Simulation summary

Within PET-MAD-S 1.6 (machine-learned potential), the (110) surface of GeSe2 (I-42d) (15.0 Å film) is found to have a surface energy of 0.48 J/m².
Within PBE, B2 PtAl (110) (Pm-3m) (d_slab = 17.3 Å) (remark: doubtful: it includes the strain energy of another functional's geometry) is found to have a surface energy of 0.90 J/m².
NaTl-type LiCd (111) (d_slab = 15.5 Å) was studied in PET-MAD-S 1.6 (machine-learned potential), where its surface energy equals 0.68 J/m².
The (100) surface of Ga2AlNP2 (Imm2) (5.4 Å film) was studied in PBE (remark: doubtful: it includes the strain energy of another functional's geometry), where its surface energy equals 0.92 J/m².
Within LDA, the (110) surface of Fe2PtPd (Pmmm) (8.7 Å film) (remark: doubtful: it includes the strain energy of another functional's geometry) is found to have a surface energy of 2.26 J/m².
C49 HfSi2 (001) (d_slab = 3.7 Å) was studied in PET-MAD-S 1.6 (machine-learned potential), where its surface energy equals 1.67 J/m².
Within PBE+D3(BJ), cubic LiAgTe (110) (F-43m) (d_slab = 4.6 Å) (remark: doubtful: it includes the strain energy of another functional's geometry) is found to have a surface energy of 0.48 J/m².
Within MACE-MPA-0+D3(BJ) (machine-learned potential), monoclinic Ga2Al2SiO8 (001) (C2/m) (d_slab = 22.5 Å) is found to have a surface energy of 1.76 J/m².
tetragonal Sc2GaN3 (001) (I4/mmm) (d_slab = 19.7 Å) was studied in PW91 (remark: doubtful: it includes the strain energy of another functional's geometry), where its surface energy equals 0.87 J/m².
Within MACE-MPA-0 (machine-learned potential), tetragonal TlGaSe2 (100) (I4/mcm) (d_slab = 11.7 Å) is found to have a surface energy of 0.14 J/m².
rhombohedral CdSiN2 (11-20) (R3m) (d_slab = 6.3 Å) was studied in PBE (remark: doubtful: it includes the strain energy of another functional's geometry), where its surface energy equals 0.30 J/m².
Within RPBE, tetragonal PtS (101) (P4_2/mmc) (d_slab = 12.2 Å) (remark: doubtful: it includes the strain energy of another functional's geometry) is found to have a surface energy of 0.61 J/m².
Within r2SCAN+D4+SOC, hexagonal NaHg2 (10-11) (P6/mmm) (d_slab = 10.7 Å) (remark: doubtful: it includes the strain energy of another functional's geometry) is found to have a surface energy of 0.44 J/m².
Within MEAM (force field), monoclinic Ni3Al4 (001) (C2/m) (d_slab = 12.4 Å) is found to have a surface energy of 1.86 J/m².
cubic CdSe (110) (F-43m) (d_slab = 6.6 Å) was studied in PET-OMat-S (machine-learned potential), where its surface energy equals 0.29 J/m².
NaCl-type GaN (001) (d_slab = 6.3 Å) was studied in SevenNet-0 (machine-learned potential), where its surface energy equals 0.56 J/m².